Calculated properties

Q: What does r2SCAN on HSE06 geometries give for the As_Si–v_O complex in α-quartz O2Si [P3_221] (charge 0, spin 1/2, about C1 symmetry, nucleus: O with 1 Si at 1.60 Å and 1 As at 1.78 Å, 4.56 Å from the atom with the most spin) (remark: in a test radical the isotropic part was over 25% off the all-electron value)?
A: The isotropic hyperfine interaction with the oxygen-17 nucleus is -102 MHz and the anisotropic part b of the ¹⁷O hyperfine interaction (A∥ = a_iso + 2b) is -12.6 MHz.